amorphous InGaZnO4, Ga atom (bonded to 4 O; 3.63 Å from the defect) at an O vacancy (charge +2; the missing O was bonded to 1 In, 1 Ga and 2 Zn; nearest metals Zn at 1.9 Å, Ga at 2.4 Å, Zn at 2.5 Å, In at 2.6 Å and Ga at 3.4 Å) by LAK on r2SCAN geometries (remark: such values missed their lab check; a learned potential made the glass; includes a lasting rearrangement of the glass) -> quadrupole coupling C_Q of ⁷¹Ga 17.2 MHz
α-quartz SiO2 [P3221], As on Si's site next to As on Si's site, charge +1, spin 1/2, about C1 symmetry, nucleus: O with 1 Si at 1.65 Å and 1 As at 1.78 Å, 1.78 Å from the atom with the most spin by HSE06 (remark: this charge is never the stable one) -> principal ¹⁷O hyperfine value (smallest in size) -20.6 MHz, principal ¹⁷O hyperfine value (middle in size) -21.1 MHz, principal ¹⁷O hyperfine value (largest in size) -144 MHz, core-polarization part of the isotropic ¹⁷O hyperfine coupling 33.6 MHz
Ru(10-15): cyclo[CH2CH2CH2CH2CH2]* → cyclo[CH2CH2CH2CH2CH]* + H* by RPBE//rev-vdW-DF2 -> energy of the transition state relative to the gas-phase reactant 0.64 eV
amorphous HfO2 with 6.7 OH per nm², reaction O-H* + HfCp(NMe2)3 → O-Hf(C5H5)(NMe2)2* + HNMe2 (HfCp(NMe2)3 = (cyclopentadienyl)tris(dimethylamido)hafnium) at a full inhibitor layer of pyrrole (bound by pyrrole + OH* → C4H4N* + H2O; 3.3 per nm²), less one molecule per cell,, 1.19 nm² cell by HSE06-D3(BJ)//r2SCAN+rVV10 (remark: not checked against measurements; an unconfirmed saddle; one patch of a glass that a learned potential made) -> transition-state energy (relative to the separated reactants) -0.05 eV, activation barrier (from the adsorbed state) 1.55 eV, shift of the transition-state energy by the inhibitor (inhibited less uninhibited surface, each at its best site) 1.70 eV
B2H6 adsorbed on H-terminated Si(111), with one H on each top Si atom, molecularly adsorbed at 0.87 per nm² by r2SCAN+rVV10 -> net Bader charge on the adsorbate -0.02 e, vacuum level shift on adsorption -0.01 eV